DFT results

1. monoclinic Au₂ZnSn₂ (space group P2₁/m): r2SCAN meta-GGA resistivity × MFP, worst axis 14.3 ×10⁻¹⁶ Ω m²